First-principles data

Compound; Theory; Remark; Adsorption energy referenced to the free atom, for the incorporated or reconstructed state [eV]
single Co adatom at an A step (with a square microfacet) of Al(111); r²SCAN+rVV10; "this method missed its lab check on metal adatoms; one such structure, met by chance"; -5.055
a single Ti adatom on Cu(110); r²SCAN+rVV10; "this method missed its lab check on metal adatoms; one such structure, met by chance"; -4.216
isolated Ir adatom at an Mg-alloyed B-type step edge on Ir(111) (Mg in alternate edge sites); r²SCAN+rVV10; "this method missed its lab check on metal adatoms; the program warned about an electronic state; the added element's arrangement is assumed; one such structure, met by chance"; -7.498
a single Ir adatom at a B step (with a triangular microfacet) of Rh(111); PBEsol; "the same calculation in r2SCAN+rVV10 missed its lab check on metal adatoms; one such structure, met by chance"; -7.632